Calculated properties

| formula | space group | system | method | remark | result | lab value |
|---|---|---|---|---|---|---|
| Ga2PtNiZr8 | P422 | - | r²SCAN | - | formation energy per atom -0.54 eV/atom | - |
| Fr2AsOF5 | I4mm | -2.4% uniaxial strain along [110] | r2SCAN+D4 | - | electron effective mass m* 0.66 m_0 | - |
| BiGaTe2 | P-1 | - | r²SCAN | - | calculated energy band gap 0.00 eV | - |
| D03 AlFe3 | - | +2% biaxial strain in the (111) plane, other dimensions held | SCAN+rVV10 | - | density of electronic states g(E) within roughly 0.2 eV on either side of the Fermi level 0.930 states/eV per atom; average Fermi velocity 2.926 10⁵ m/s; spin polarisation in the vicinity of the Fermi level -63.13 %; largest single-site spin moment (m_max) 2.636 μB | unstrained AlFe3 (Fm-3m): ordered moment 2.14 μB (for Fe, Fe I site) |
| AlB2-type VB2 | P6/mmm | - | r²SCAN | - | density of electronic states g(E) within roughly 0.4 eV on either side of the Fermi level 0.364 states/eV per atom | - |
| MnAgS2 | P63/mmc | on the lattice of AgNiS2 | HSE06 | doubtful | calculated energy band gap 1.31 eV | - |
| La3Pt2AuIn3 | P-62m | - | HSE06 | - | density of electronic states g(E) within roughly 0.2 eV on either side of the Fermi level 0.519 states/eV per atom | - |
| AuCd-type PtMo | - | - | PBEsol | - | formation energy per atom -0.36 eV/atom | - |
| C18H10Cl2P2O4 | P21/c | - | r2SCAN+D3(BJ) | - | calculated energy band gap 0.00 eV | - |
| Sr2Pd4As3Pb | P-4m2 | -2.25% biaxial strain in the (110) plane, other dimensions held | MS-B86bl | - | density of electronic states g(E) within roughly 0.2 eV on either side of the Fermi level 0.510 states/eV per atom; mean in-plane stress σ∥ (positive = tensile) -5.020 GPa | - |
| CH4N2O | Pnma | - | r2SCAN+D3(BJ) | - | calculated Eg (direct) 5.807 eV | - |
| Bi5Ir5Ta4 | I-4 | - | MACE-MPA-0+D3(BJ) (machine-learned potential) | - | VRH shear modulus G 14.70 GPa; VRH-averaged elastic modulus E 42.26 GPa; elastic stiffness c11 127.0 GPa; elastic stiffness c12 106.4 GPa; elastic stiffness c13 105.0 GPa; elastic stiffness c33 133.3 GPa | - |